Crystal  Case  Functional  Remark  Result
amorphous InGaZnO4  O atom (bonded to 1 In and 2 Ga; 2.89 Å from the defect) at interstitial H (charge -1; as H on metal; nearest metals In at 1.9 Å, In at 2.0 Å, Ga at 3.2 Å, Ga at 3.3 Å and Ga at 3.4 Å)  HSE06 on r2SCAN geometries  such values missed their lab check; a learned potential made the glass; usually not the lowest form at this charge; includes a lasting rearrangement of the glass  NQCC C_Q for ¹⁷O 5.69 MHz
a-SiO2 with an OH site density of 4.1 sites/nm²  reaction MoF6 → MoF5* + F* at a full inhibitor layer of trimethoxy(propyl)silane (bound by Si(nPr)(OMe)3 + H* → SiC5H13O2* + CH4O; 2.8 per nm²), 1.45 nm² cell  r2SCAN+rVV10  an inhibitor lifts off the surface, over an unknown barrier; an unconfirmed saddle; includes a rearrangement of the surface; one patch of a glass that a learned potential made; the slab has a lower form  QTAIM charge of the reacting O atom at the transition state -1.58 e; QTAIM charge of the reacting Si atom at the transition state 3.34 e; QTAIM charge of the reacting Mo atom at the transition state 3.18 e; QTAIM charge of the reacting F atom at the transition state -0.67 e